First-principles data

compound & space group & case & theory & remark & result \\
\hline
rhombohedral BeBaTe₂ & #166 & - & DFT-PBEsol & - & average volume per atom 29.3 Å³/atom \\
Ba2CaMoO6 & I4/m & - & hybrid DFT (HSE06) & - & calculated E_gap 3.48 eV \\
monoclinic ordered Sn₀.₅Ge₀.₅S₀.₂₅Se₀.₇₅ & #6 & - & HSE06@PBE & - & calculated minimum vertical band gap 1.324 eV \\
orthorhombic Cr₅NbB₃ & #51 & - & DFT-PBE & - & largest local magnetic moment (spin contribution) 0.000 μB \\
Mo4Se7Te & Pm & +4.5% biaxial strain in the (001) plane, other dimensions held & GW (G0W0 from PBE) & - & calculated minimum vertical band gap 1.194 eV \\
orthorhombic RuAsSb & #31 & - & PET-OMat-S (machine-learned potential) & without LO-TO splitting & top zone-centre optical mode 267 1/cm \\
orthorhombic NbTa₂HfN₄ & #65 & at 6 GPa & DFT-PBE & - & average volume per atom 10.8 Å³/atom \\
CrB-type yttrium monosilicide & #63 & -2.4% (100) biaxial strain & DFT-PBE & - & electronic DOS in a window of about ±0.2 eV centered on the Fermi energy 0.504 states/eV per atom; mean Fermi velocity ⟨v_F⟩ 4.469 10⁵ m/s; strain-induced change in total energy 15.11 meV per atom; mean in-plane stress σ_∥ (positive = tensile) -4.816 GPa \\